DFT results

crystal	space group	case	experimental value	method	remark	result
LiSbO2	P2_1/c	-	-	r2SCAN+rVV10	-	formation energy -1.77 eV/atom
Ca8Cr3RhV4O24	P-1	-	-	r2SCAN+U	-	bulk modulus 193 GPa
CsPt2S3	R-3m	-	-	optB86b-vdW	-	formation energy -0.74 eV/atom
V3CoBe3B2	P-62m	spin-orbit: if heavy	-	r2SCAN with the coupling to phonons	-	Sommerfeld coefficient γ in r2SCAN, with any correction for spin-orbit coupling 18.71 mJ/(mol K²)
CaCo3O(PO4)3	P2_1/m	-	-	r2SCAN+U	-	volume 11.7 Å³/atom
Pd3Se4	C2/m	(101) facet	-	r2SCAN+rVV10	-	surface energy 0.49 J/m2
KTa2RuTe3	Pm	-	-	vdW-DF3-opt2	-	magnetic moment 0.00 μB/atom
Zn2GeSiAs4	Pc	(230) facet	-	r2SCAN meta-GGA	may be polar	surface energy 0.69 J/m2
AgSbTe4	Cmcm	-	-	rev-vdW-DF2	-	density 6.95 g/cm³; energy above competing phases 70 meV/atom; states at Fermi level 0.58 per eV per atom
ditin trisulfide (Sn2S3)	R-3m	-	Sn2S3 (orthorhombic, Pnma): formation enthalpy -263.6 kJ/mol (298 K)	the RPA on formation and cohesion (on r2SCAN's orbitals)	from white Sn	formation energy by the RPA -0.43 eV per atom
La3SbO3	C2/c	-	-	r2SCAN meta-GGA	-	magnetic moment 0.00 μB/atom
Rh2WO6	P4_2/mnm	temperature: 300	-	r2SCAN+U	-	lattice thermal conductivity in its best direction at 300 K by the Boltzmann equation in r2SCAN+U 19.88 W/(m K); mean lattice thermal conductivity with one isotope of each element at 300 K by the Boltzmann equation in r2SCAN+U 18.12 W/(m K); share of the heat-carrying phonons' scattering that is by four-phonon collisions at 300 K by the Boltzmann equation in r2SCAN+U 4.0 %; free path beyond which half of the heat is carried at 300 K by the Boltzmann equation in r2SCAN+U 66.1 nm; lattice thermal conductivity along a at 300 K by the Boltzmann equation in r2SCAN+U 19.88 W/(m K); lattice thermal conductivity along b at 300 K by the Boltzmann equation in r2SCAN+U 19.88 W/(m K)
cubic Laves phase PrNi2	-	-	-	r2SCAN meta-GGA	-	density 8.81 g/cm³; energy above competing phases 32 meV/atom; states at Fermi level 0.43 per eV per atom
SbBrF2	P2_1/c	-	-	HSE06 hybrid DFT	-	computed least direct gap 5.06 eV; computed band gap with spin-orbit coupling 4.81 eV
ScHfCu2	Fm-3m	-	-	r2SCAN meta-GGA	-	formation energy -0.16 eV/atom
tetragonal BaCu2S2	-	-	BaCu2S2 (phase not stated): band gap 2.3 eV; BaCu2S2 (α, Pnma): band gap 2.3 eV	HSE06 hybrid DFT	-	computed least direct gap 1.45 eV; computed band gap with spin-orbit coupling 1.44 eV
ZnWN2	R3m	-	-	HSE06 hybrid DFT	-	complexity factor of the electrons in HSE06 3.7; electron mass in HSE06, in the lightest direction 0.26 mₑ; electron mass in HSE06, in the heaviest direction 0.65 mₑ; least vertical distance from the electrons' band to the next, near its edge, in HSE06 2.27 eV; assured complexity factor of the electrons in HSE06 3.7; assured density-of-states mass of the electrons in HSE06 1.03 mₑ
CaGe2As2	R-3m	-	-	HSE06+D3	-	density 5.26 g/cm³; energy above competing phases 71 meV/atom
Th4C3Sb	R-3m	-	-	r2SCAN meta-GGA	-	magnetic moment 0.00 μB/atom
CuBTe2	I-42d	-	-	HSE06+D3	-	computed least direct gap 1.76 eV; density 6.61 g/cm³
CdZnSn2Sb4	I-4	-	-	r2SCAN meta-GGA	-	electron-phonon coupling λ with 0.1 electrons per atom in r2SCAN 2.00; logarithmic mean energy of the phonons that couple with 0.1 electrons per atom in r2SCAN 2.6 meV; superconducting temperature by anisotropic theory with 0.1 electrons per atom in r2SCAN 5.8 K; superconducting temperature with 0.1 electrons per atom in r2SCAN 5.6 K
Mg3ZnO4	Pm-3m	temperature: 300, grain: 20	-	r2SCAN meta-GGA	-	lattice thermal conductivity in its best direction at 300 K by the Boltzmann equation in r2SCAN 23.26 W/(m K); mean lattice thermal conductivity with one isotope of each element at 300 K by the Boltzmann equation in r2SCAN 24.14 W/(m K); share of the heat-carrying phonons' scattering that is by four-phonon collisions at 300 K by the Boltzmann equation in r2SCAN 7.9 %; free path beyond which half of the heat is carried at 300 K by the Boltzmann equation in r2SCAN 150.4 nm; lattice thermal conductivity along a at 300 K by the Boltzmann equation in r2SCAN 23.26 W/(m K); lattice thermal conductivity along b at 300 K by the Boltzmann equation in r2SCAN 23.26 W/(m K)
AlB2	P6/mmm	-	formation enthalpy -67 kJ/mol (hexagonal)	GGA-PBEsol	-	formation energy -0.07 eV/atom
Sc6Ti2O13	Amm2	-	-	DFT-LDA	-	density 3.70 g/cm³; energy above competing phases 41 meV/atom
Li3Ti8Co3Ni6Sn8	R3m	temperature: 600, bands: hse06, doping: 21	-	Boltzmann transport in two models of scattering (r2SCAN's bands fitted to HSE06's, with spin-orbit coupling)	-	two-signed Seebeck coefficient at 600 K -201 μV/K
MgZn2O3	Imm2	-	-	G₀W₀@r2SCAN (with r2SCAN's spin-orbit coupling added)	-	computed least direct gap by G0W0 with spin-orbit coupling 3.83 eV; computed excess of the least direct gap over the band gap by G0W0 with spin-orbit coupling 0.00 eV
In4AsP3	Amm2	-	-	r2SCAN+rVV10	-	volume 26.1 Å³/atom
LiTaI6	R-3	(01-12) facet	-	r2SCAN+rVV10	-	surface energy 0.18 J/m2
Ca3LaIr	Pm-3m	-	-	r2SCAN meta-GGA	the magnetic order is undecided	largest atomic moment 0.05 μB; magnetisation 0.01 T; size of the spin polarisation at Fermi level 8 %; lead of parallel spins over the best other order 0.0 meV per magnetic atom
MgCo(CO3)2	R-3	-	-	r2SCAN+U	-	volume 9.3 Å³/atom
PbAlAsO6	P312	-	-	r2SCAN+rVV10	-	volume 10.4 Å³/atom
Mg4AuGaSi	P4/mmm	(101) surface	-	r2SCAN meta-GGA	-	work function 3.58 eV